DFT results

formula, case, functional, remark, result
O dangling bond on a single Si near the SiO₂/Si(001) interface (model 2), "3.4 Å into the amorphous SiO2 from interface 2, total charge 0, reaction: O-H + H′2 → O-H′ + HH′", r2SCAN+rVV10, one path at one site in one model; the same calculation in HSE06 missed its lab check, initial-state energy relative to the isolated neutral passivated site and gas-phase H₂ 0.25 eV; saddle-point energy measured from the neutral passivated site and a gas-phase H₂ molecule at infinite separation 2.78 eV; final-state energy EFS measured from the neutral passivated site and gas-phase H₂ at infinite separation 0.21 eV
an N dangling bond (backed by three Ga) near the interface of Si3N4 on the polar faces of GaN, "0.8 Å into the GaN from interface 2, the N face, (000-1), of GaN against Si3N4, total charge 0, reaction: N-H + H′2 → N-H′ + HH′", RPBE, one path at one site in one model; an end point may not be fully relaxed; the path dips below its start; not checked against measurements, initial-state energy relative to the isolated neutral passivated site and gas-phase H₂ 0.83 eV
a Si dangling bond (backed by two N and one O) near the interface of Si2N2O on Si(001), "3.5 Å into the amorphous Si2N2O from interface 1, total charge 0, reaction: Si-H + H′2 → Si-H′ + HH′", HISS, one path at one site in one model; not checked against measurements, initial-state energy relative to the isolated neutral passivated site and gas-phase H₂ 0.77 eV; saddle-point energy measured from the neutral passivated site and a gas-phase H₂ molecule at infinite separation 2.96 eV; final-state energy EFS measured from the neutral passivated site and gas-phase H₂ at infinite separation 0.21 eV
O_3≡Si• defect near the interface of SiO₂ on the polar faces of 4H-SiC, "4.6 Å into the amorphous SiO2 from interface 1, the Si face, (0001), of 4H-SiC against SiO2, total charge 0, reaction: Si-H + H′2 → Si-H′ + HH′", HSE, one path at one site in one model; this method missed its lab check, initial-state energy relative to the isolated neutral passivated site and gas-phase H₂ 0.05 eV; saddle-point energy measured from the neutral passivated site and a gas-phase H₂ molecule at infinite separation 2.90 eV; final-state energy EFS measured from the neutral passivated site and gas-phase H₂ at infinite separation 0.07 eV